Calculated properties

With r2SCAN+rVV10, we obtain for the reaction Mo(MeCp)(CO)2(NO) → O* + C8H7MoNO2* (Mo(MeCp)(CO)2(NO) = dicarbonyl(methylcyclopentadienyl)(nitrosyl)molybdenum) on clean Co(0001) (0.84 nm² cell) (remark: not checked against measurements; other bonds change too) a ΔE$_{rxn}$ (separated reactants → adsorbed products, surface annealed) of -5.43 eV.
Calculations on H atom transfer from adsorbed CNH to the Si-terminated (112) surface of tetragonal MoSi$_2$, leaving CN* with r2SCAN+rVV10//rev-vdW-DF2 (remark: not checked against measurements) yield a reaction energy with each species adsorbed separately of -0.18 eV.
With ωB97M-V//r2SCAN+rVV10 with a CCSD(T) cluster correction, we obtain for the reaction SiH2(g) → SiH2* (addition to dangling bonds; one Si atom bonds to the bare site) at a bare Si atom at a step's edge on otherwise H-covered 4H-SiC(000-1) with bilayer steps (a neighbouring Si bears H, 2.62 nm² cell) (remark: not checked against measurements; a structure isn't fully relaxed) a ΔE$_{rxn}$ from the separated reactants to the product of -2.55 eV.
Calculations on the reaction Mo(CO)2(NO)* → Mo(CO)2* + NO* on Mo(321) with optB88-vdW//rev-vdW-DF2 (remark: this method puts whole depositions too far uphill) yield a reaction energy with each species adsorbed separately of 0.04 eV.
Calculations on the decomposition SiI$_2$CH$_2$CHCH$_2$* → SiICH$_2$CHCH$_2$* + I* over Si-terminated PtSi(011), indexed with b < a < c with RPBE//rev-vdW-DF2 (remark: not checked against measurements) yield a reaction energy with each species adsorbed separately of -0.48 eV.
With ωB97M-V//r2SCAN+rVV10 with a CCSD(T) cluster correction, we obtain for the reaction O-SiH(NMe2)2* → O-SiH2(NMe2)* + MeN=CH2 (β-hydride elimination; following O-H* + SiH(NMe2)3 → O-SiH(NMe2)2* + HNMe2; the grafted Si is bonded to one O of the surface) on OH-terminated α-cristobalite SiO$_2$(101), 4.9 single SiOH/nm² (1.63 nm² cell) (remark: not checked against measurements) a ΔE to the non-interacting products (reaction energy) of 2.18 eV, a reaction energy ΔE before by-product desorption, products adsorbed of 1.57 eV and an E$_{des}$ of the gaseous product of 0.61 eV.
With optB88-vdW//r2SCAN+rVV10, we obtain for the reaction O-H* + MoO2Cl2 → O-MoO2Cl* + HCl at a full inhibitor layer of (dimethylamino)trimethylsilane (bound by SiMe3(NMe2) + H* → SiC3H9* + C2H7N; 2.5 per nm²) on amorphous HfO2 with 6.7 OH per nm² (1.19 nm² cell) (remark: not checked against measurements; one patch of a glass that a learned potential made) a reaction energy from the separated reactants to the separated products of -0.36 eV.
Calculations on CH$_2$C(C)NC(a) → CH$_2$CC(a) + CN(a), CoSi(100), Co/Si termination with rev-vdW-DF2 (remark: not checked against measurements) yield a reaction energy with each species adsorbed separately of 0.52 eV.
With rev-vdW-DF2, we obtain for the reaction CH2CH* → CH2* + CH* on Si-terminated C49-TiSi2(021) (axes a < c < b) (remark: not checked against measurements) a reaction energy with each species adsorbed separately of -0.27 eV.
Calculations on the reaction AlH(CH3)2Br* → AlH(CH3)Br* + CH3* on Al/Sc-terminated Al3Sc(111) with r2SCAN+rVV10//rev-vdW-DF2 (remark: this method puts whole depositions too far uphill) yield a reaction energy with each species adsorbed separately of -0.08 eV.
Calculations on the elementary step Ir(C$_2$H$_4$)* → Ir* + C$_2$H$_4$* on the Al/Ir-terminated IrAl(110) slab with optB88-vdW//rev-vdW-DF2 (remark: this method puts whole depositions too far uphill) yield a reaction energy with each species adsorbed separately of 0.43 eV.
With RPBE//r2SCAN+rVV10, we obtain for the etch step *AlF3 + HF(g) → *AlF3-F + H (on 1 O) (HF splitting its H-F bond) on fluorinated α-Al2O3(0001), with 15.3 bridging F per nm² (1.37 nm² cell) (remark: not checked against measurements; a surface atom is also pulled from its site; the reacting atom has left the lattice) a reaction energy ΔE$_r$ (product relative to isolated reactants) of 0.28 eV.
With rev-vdW-DF2//r2SCAN+rVV10, we obtain for the reaction OH* + H* → H2O(g) (recombinative desorption) at two neighbouring top atoms (Ga-OH and Ga-H) on otherwise H-terminated GaN(0001) (H on three top atoms in four, 1.05 nm² cell) (remark: not checked against measurements) a ΔE to the non-interacting products (reaction energy) of 2.59 eV, a reaction energy ΔE before by-product desorption, products adsorbed of 1.38 eV and an E$_{des}$ of the gaseous product of 1.22 eV.
With RPBE//r2SCAN+rVV10, we obtain for the reaction Te (adatom) + As (top layer) → Te (top layer) + As (adatom) (an adatom's exchange into the top layer) on clean (110) face of AlAs (1.36 nm² cell) (remark: not checked against measurements) an energy of reaction of 0.02 eV.
Calculations on CN* → C* + N* on Rh(111) with RPBE//rev-vdW-DF2 (remark: not checked against measurements) yield a reaction energy with each species adsorbed separately of -0.30 eV.
Calculations on the reaction In(CH3)2* → InCH3* + CH3* (decomposition of an adsorbed fragment; the group's CH3 moves to a surface Ge atom that is bonded to its site, and its In atom bonds to a surface Ge atom that is two bonds from its site) at neighbouring atoms of two dimers in one row (Ge-In(CH3)2 and Ge-CH3) on otherwise bare Ge(001)-(2×1) (2.56 nm² cell) with RPBE//r2SCAN+rVV10 (remark: not checked against measurements; the surface rearranged as it relaxed) yield an energy of reaction of -0.74 eV.
Calculations on the etch step *NbOF2 + *F → NbOF3(g) (the Nb is an adatom, and takes F from the terrace) on Nb(110) at a terrace loading of 7.3 F/nm² (1.23 nm² cell) with RPBE//r2SCAN+rVV10 (remark: not checked against measurements) yield a reaction energy with the separated products as the final state of 1.30 eV, an E$_{rxn}$ to the adsorbed product state of 0.30 eV, a desorption energy (E$_{des}$) of the gas-phase product of 1.01 eV, a reaction energy with the product kept adsorbed in its lowest-energy geometry found of -0.04 eV and a desorption energy of the gaseous product from its lowest adsorbed form found of 1.35 eV.
With rev-vdW-DF2, we obtain for the reaction TiCl* → Ti* + Cl* on Si-terminated TiSi(210) (axes b < c < a) (remark: this method puts whole depositions too far uphill) a reaction energy with each species adsorbed separately of 1.06 eV.
Calculations on the dissociation of adsorbed SiH$_3$OCH$_3$ into adsorbed CH$_3$O and SiH$_3$ on the Si-terminated NbSi$_2$(10$\bar{1}$2) surface with optB88-vdW//rev-vdW-DF2 (remark: not checked against measurements) yield a reaction energy with each species adsorbed separately of -0.63 eV.
Calculations on CH$_3$C(CH)CH$_2$(a) → CH$_3$CCH$_2$(a) + CH(a), TiN(100), N/Ti termination with optB88-vdW//rev-vdW-DF2 (remark: not checked against measurements) yield a reaction energy with each species adsorbed separately of 1.16 eV.
With r2SCAN+rVV10//rev-vdW-DF2, we obtain for the reaction Ir(cod)* + O* → Ir* + cyclo[CH(O)CH2CH2CHCHCH2CH2CH]* on Ir(211) (cod: 1,5-cyclooctadiene) (remark: this method puts whole depositions too far uphill) a reaction energy with each species adsorbed separately of 1.13 eV.
Calculations on the reaction SiOC(CH3)(CHC(CH3)(O))* → acac* + Si* on Ni/Si-terminated NiSi(111) (acac: acetylacetonate) with rev-vdW-DF2 (remark: not checked against measurements; the surface itself rearranges) yield a reaction energy with each species adsorbed separately of -0.62 eV.
Calculations on the reaction Si-C + NH3 → Si-NH2 + H-C of one molecule with one Si-C bond in a-SiC:H (42 at.% H, Si$_{40}$C$_{44}$H$_{60}$) (lowest found in a search over such bonds) with r2SCAN+rVV10 (remark: this method missed its lab check on reaction energies; the glass is a bond-switching model) yield an E(product) − E(empty glass) − E(free molecule) of -1.15 eV.
With RPBE//rev-vdW-DF2, we obtain for the dissociation of adsorbed NH$_3$ into adsorbed NH$_2$ and H on Cu(111) (remark: not checked against measurements) a reaction energy with each species adsorbed separately of 0.71 eV.
Calculations on ring scission of cyclo[CCCHCHCH]* giving the open chain CCHCHCHC* on Al-terminated Al$_3$Ta(110) with rev-vdW-DF2 (remark: not checked against measurements) yield a reaction energy with each species adsorbed separately of 0.34 eV.
Calculations on the reaction CH3* + H* → CH4(g) (recombinative desorption) at two bonded surface atoms (Ge-CH3 and Sn-H) on otherwise H-covered Ge(110) (1.36 nm² cell) with HSE06-D3(BJ)//r2SCAN+rVV10 (remark: not checked against measurements; the surface rearranged as it relaxed) yield a ΔE to the non-interacting products (reaction energy) of 0.62 eV, a reaction energy ΔE before by-product desorption, products adsorbed of 0.42 eV and an E$_{des}$ of the gaseous product of 0.20 eV.
Calculations on the reaction [C2H5O]* + Ru(tmm)(CO)3 → [C2H5O]Ru(tmm)(CO)2* + CO (Ru(tmm)(CO)3 = tricarbonyl(trimethylenemethane)ruthenium) at a full inhibitor layer of ethanol (bound by EtOH + OH* → C2H5O* + H2O; 4.1 per nm²) on amorphous TiO2 with 4.1 OH per nm² (1.46 nm² cell) with optB88-vdW//r2SCAN+rVV10 (remark: not checked against measurements; one patch of a glass that a learned potential made) yield a final-state energy with products adsorbed, relative to reactants at infinite separation of 0.46 eV.
With rev-vdW-DF2, we obtain for the surface reaction Mo(CH$_3$C(CH$_2$)(CH$_3$)N)(ads) → Mo(ads) + CH$_3$C(CH$_2$)(CH$_3$)N(ads) on Mo$_3$Si(110) (Si termination) (remark: this method puts whole depositions too far uphill) a reaction energy with each species adsorbed separately of 0.16 eV.
With optB88-vdW//rev-vdW-DF2, we obtain for scission of SiFI3* into SiFI2* and I* on the (011) face of IrSi terminated by Si (axes b < a < c) (remark: not checked against measurements) a reaction energy with each species adsorbed separately of -1.81 eV.
Calculations on the reaction MoO2NBr* + H* → MoO2N* + HBr* on Mo/N-terminated β-Mo2N(001) with rev-vdW-DF2 (remark: this method puts whole depositions too far uphill) yield a reaction energy with each species adsorbed separately of 1.83 eV.
With rev-vdW-DF2 on r2SCAN+rVV10 geometries, we obtain for the reaction B-O + NH3 → B-NH2 + H-O of one molecule with one B-O bond in borosilicate glass with four B to 15 Si (modelled as Si30B8O72) (lowest found in a search over such bonds) (remark: the same calculation in r2SCAN+rVV10 missed its lab check on reaction energies; the glass is a bond-switching model) an E(product) − E(empty glass) − E(free molecule) of -0.65 eV.
Calculations on the reaction Hf(NEtMe)4 → Hf(NEtMe)3* + NEtMe* (Hf(NEtMe)4 = tetrakis(ethylmethylamido)hafnium) at a full inhibitor layer of ethanol (bound by EtOH → C2H5O* + ½ H2; 5.7 per nm²), less one molecule per cell, on clean Ru(0001) (1.57 nm² cell) with r2SCAN+rVV10 (remark: not checked against measurements; a product has no bond to the surface, and might desorb; includes a rearrangement of the surface; the inhibitors move aside, over an unknown barrier) yield a final-state energy with products adsorbed, relative to reactants at infinite separation of -1.21 eV.